When the C_O defect in α-quartz SiO2 [P3221] (charge +1, spin 1/2, about C1 symmetry, nucleus: Si with 3 O at 1.61 to 1.64 Å and 1 C at 1.85 Å, 1.85 Å from the atom with the most spin) is calculated with HSE06 (remark: this charge is never the stable one), the spin-up minus spin-down electron count in the atom's Voronoi cell is 0.026 electrons, the integrated s spin density inside the atomic PAW sphere is -0.004 electrons, the net p-electron spin within the atom's projector augmented-wave sphere is -0.002 electrons and the integrated d spin density inside the atomic PAW sphere is 0.009 electrons.

When the As_i defect in Si-I (charge 0, spin 1/2, about Cs symmetry, nucleus: Si with 1 As at 2.27 Å and 3 Si at 2.31 to 2.36 Å, 2.27 Å from the atom with the most spin) is calculated with DD-PBE0 on HSE06 geometries, the spin-up minus spin-down electron count in the atom's Voronoi cell is 0.015 electrons.